{"compound": "Y₂ScAlS₆", "space_group": "R3", "method": "DFT (PBEsol)", "formation energy per atom [eV/atom]": -1.8}
{"compound": "ZrNiAs", "space_group": "P63/mmc", "method": "DFT (r2SCAN)", "remark": "without LO-TO splitting", "ω_max(Γ) [1/cm]": 334}
{"compound": "YZn2Al", "space_group": "R-3m", "method": "DFT (r2SCAN)", "volumetric mass density [g/cm3]": 5.287, "average distance from each atom to its closest neighbor [Å]": 2.665, "cell length a [Å]": 4.231, "lattice parameter c [Å]": 14.99, "mean Zn-site bond distance (CN = 10) [Å]": 2.840}
{"compound": "CaMgBiH", "space_group": "P4/nmm", "method": "TPSSh", "calculated min. direct gap [eV]": 1.246}
{"compound": "Al₂PAs", "space_group": "P4̄m2", "method": "PBEsol on HSE06 bands+SOC", "isotropic average of the electron mobility at T = 300 K [cm2/V·s]": 670.0, "μ_e,ab (300 K) [cm2/V·s]": 559.7, "μ_n (∥ c, T = 300 K) [cm2/V·s]": 890.6, "electron mobility parallel to the applied stress at 300 K [cm2/V·s]": 890.6, "average μ_e perpendicular to the stress direction at T = 300 K [cm2/V·s]": 559.7, "300 K hole mobility μ_p, avg. over crystal directions [cm2/V·s]": 160.4}
{"compound": "GaAl3P3Sb", "space_group": "Cm", "system": "-1% uniaxial strain along [010]", "method": "DFT (PBEsol)", "wavenumber of the lowest-lying optical phonon at the Brillouin zone centre (negative if imaginary) [1/cm]": 53.32}
{"compound": "TlInSeCl6", "space_group": "I-4", "system": "-0.8% uniaxial strain along [001]", "method": "DFT (r2SCAN)", "cell length a [Å]": 7.030, "lattice parameter c [Å]": 9.835, "volumetric mass density [g/cm3]": 4.174, "average distance from each atom to its closest neighbor [Å]": 2.651, "minimum distance from Tl to its nearest neighbors [Å]": 3.486, "longest center-to-vertex distance in the Tl coordination polyhedron [Å]": 3.515}
{"compound": "Sr₂Ca₂SbBiO", "space_group": "I4mm", "system": "+2% uniaxial strain along [001], other dimensions held", "method": "DFT (r2SCAN)", "remark": "doubtful", "static relative permittivity": 21}
{"compound": "TaCo2B4", "space_group": "Immm", "method": "DFT (r2SCAN)", "cell length a [Å]": 3.027, "unit-cell edge length b [Å]": 3.119, "lattice parameter c [Å]": 12.37, "volumetric mass density [g/cm3]": 9.722, "average distance from each atom to its closest neighbor [Å]": 1.929}
{"compound": "Ta₃In", "space_group": "P4/mmm", "system": "-2.4% biaxial strain in the (100) plane", "method": "DFT (PBEsol)", "V/N [Å³/atom]": 18}
{"compound": "MgAl₈", "space_group": "I4/mmm", "method": "DFT (PBEsol)", "wavenumber of the lowest-lying optical phonon at the Brillouin zone centre (negative if imaginary) [1/cm]": 156.0}
{"compound": "Hf₃TaO", "space_group": "Pm3̄m", "system": "+4.5% uniaxial strain along [110], other dimensions held", "method": "PET-OMat-S (machine-learned potential)", "strain energy per atom [meV per atom]": 26.32, "uniaxial stress σ (positive in tension) [GPa]": 10.26}
{"compound": "Pt₄SiGe₃", "space_group": "Pmm2", "method": "DFT (r2SCAN)", "wavenumber of the lowest-lying optical phonon at the Brillouin zone centre (negative if imaginary) [1/cm]": -38.48}
{"compound": "TiCo2Ge", "space_group": "Fm-3m", "method": "SCAN", "density of electronic states g(E) within roughly 0.2 eV on either side of the Fermi level [states/eV per atom]": 0.202, "average Fermi velocity [10⁵ m/s]": 4.476, "DOS spin polarization near E_F [%]": 99.99, "largest atomic spin magnetic moment [Bohr magnetons]": 1.188}
{"compound": "TiRuCu₄", "space_group": "F4̄3m", "method": "DFT (r2SCAN)", "electron-phonon coupling strength λ": 0.435, "conduction-electron mean free path at 300 K [nm]": 2.429}
{"compound": "Cd₂PtAg", "space_group": "P4/mmm", "system": "on the lattice of Mg2PtAg", "method": "optB88-vdW", "density of electronic states g(E) within roughly 0.2 eV on either side of the Fermi level [states/eV per atom]": 0.366}